DFT results

Task: estimate the DFT (PBEsol) result for CrWMoO9 (space group P2/m).
Answer: heat of formation -1.80 eV atom⁻¹

Task: estimate the DFT-LDA result for Hg₄ZnSeTe₄ (space group R3m) (remark: doubtful: it includes the strain energy of another functional's geometry).
Answer: heat of formation -0.19 eV atom⁻¹

Q: What does DFT (PBE) give for stishovite (silicon(IV) oxide)?
A: The heat of formation is -2.59 eV atom⁻¹.
When it is measured, the formation enthalpy is -874.4 kJ/mol, or -3.0207 eV/atom (stishovite, 298 K).

Q: What does DFT (PBE) give for Ta4NbWC2N4 (space group Imm2)?
A: The heat of formation is -0.84 eV atom⁻¹.

Q: What does DFT (PBE) give for VMn₂AlO₆ (space group R3) (remark: not the ground state)?
A: The heat of formation is -2.09 eV atom⁻¹.

Q: What does revPBE+D3(BJ) give for a 2D sheet of In₆Te₂Se₃S (space group Cm) (1-layer-thick film) (remark: doubtful: it includes the strain energy of another functional's geometry)?
A: The heat of formation is -0.34 eV atom⁻¹.

Task: estimate the DFT (PBEsol) result for ordered In₀.₅Ga₀.₅As (space group C2) (remark: doubtful: it includes the strain energy of another functional's geometry).
Answer: heat of formation -0.26 eV atom⁻¹

Q: What does r2SCAN+rVV10 give for In₅P₂AsSb₂ (space group R3m) (remark: doubtful: it includes the strain energy of another functional's geometry)?
A: The heat of formation is -0.24 eV atom⁻¹.

Q: What does optB88-vdW give for a 2D sheet of SnBiSbTe₄?
A: The heat of formation is -0.17 eV atom⁻¹.

Q: What does DFT (PBE) give for CdSbS₂Cl (space group Pnma)?
A: The heat of formation is -0.58 eV atom⁻¹.

Task: estimate the r2SCAN meta-GGA result for ordered Ta₁.₅Nb₀.₅O₅ (space group Pm).
Answer: heat of formation -2.93 eV atom⁻¹

Task: estimate the r2SCAN meta-GGA result for Zr3NbMoWN6 (space group Cm).
Answer: heat of formation -1.15 eV atom⁻¹